r2SCAN+rVV10 gives one He atom in As₂Se₃ in non-crystalline form (at one cell's lowest site, centred 2.81 Å from the nearest atom of the undisturbed glass, closest contact He to Se 3.12 Å, at rest) (remark: a learned potential made the glass) a harmonic wavenumber ν̃ of the highest-frequency guest mode in a rigid glass matrix of 190 cm^-1, an ω_harm of the guest (2nd highest mode, fixed host) of 130 cm^-1 and a 3rd highest harmonic normal-mode frequency of the gas species with the glass network fixed of 110 cm^-1.